## a-In–Ga–Zn–O with cation ratio In:Ga:Zn = 2:3:1, O atom (bonded to 1 In, 1 Ga and 1 Zn; 3.83 Å from the defect) at an O vacancy with one H 3.4 Å away (charge -1; as H on metal; the missing O was bonded to 2 In, 1 Ga and 1 Zn; the metals nearest to the vacant site are In at 1.5 Å, In at 1.8 Å, In at 2.6 Å, In at 2.8 Å and Ga at 3.4 Å)
r2SCAN results
remark: not checked against measurements; a learned potential made the glass; metals trap two of the electrons, and in HSE06 such forms are almost never as stable as charge +1; without the cell's charged background, about 0.2 eV higher per unit of positive charge; with the core hole its sign may differ
O 1s binding energy shift in the initial-state approximation, relative to the O mean in the pristine film: -0.03 eV
O 1s BE shift (initial state only, same atom, defective minus pristine): -0.20 eV

## amorphous In-Ga-Zn oxide (In:Ga:Zn = 1:3:6), O atom (bonded to 2 Ga and 2 Zn; 2.84 Å from the defect) at interstitial H (charge -1; as a hydroxyl; nearest metals Zn at 2.4 Å, Ga at 2.4 Å, Ga at 2.6 Å, Ga at 2.8 Å and Zn at 3.1 Å)
r2SCAN results
remark: not checked against measurements; a learned potential made the glass; metals trap two of the electrons, and in HSE06 such forms are almost never as stable as charge +1; without the cell's charged background, about 0.2 eV higher per unit of positive charge; with the core hole its sign may differ
O 1s binding energy shift in the initial-state approximation, relative to the O mean in the pristine film: 0.72 eV
O 1s BE shift (initial state only, same atom, defective minus pristine): -0.11 eV